Calculated properties

Y2GaAs (space group Cmcm); DFT (PBEsol); modulus of elasticity in shear: 44 GPa; elastic modulus (E): 110 GPa
Co2Ge (space group Pnma); r2SCAN meta-GGA; modulus of elasticity in shear: 86 GPa; elastic modulus (E): 226 GPa